Computed values

crystal & case & method & kinetic energy distribution (KED) fraction for the Li atom in the defect & mode kinetic energy fraction on N at 1.73 Å from the defect's Si & kinetic energy distribution (KED) fraction for the Si atom in the defect & polar angle θ of the displacement relative to c (defect Li) [°] \\
\hline
GaN & lithium-on-gallium substitution paired with a silicon-on-gallium substitution, charge 0, Cs symmetry, local vibrational mode: the 11th highest of 11, in a phonon gap & r2SCAN & 0.33 & 0.14 & 0.11 & 26 \\